1. dehydroxylated α-quartz SiO2(0001) with siloxane bridges, etch step (*O)2SiF2 + HCl(g) → (*O)SiClF2 + *OH (HCl breaking the Si-O back bond; once the site has reacted with 2 HF), 1.44 nm² cell: HSE06-D3(BJ)//r2SCAN+rVV10 (remark: r2SCAN+rVV10 missed its lab check on barriers) reaction barrier measured from the adsorbed initial state 1.28 eV, ETS (relative to separated reactants) 1.04 eV, reverse barrier 0.81 eV, overall Ea (max. rise from any state to a later state) 1.28 eV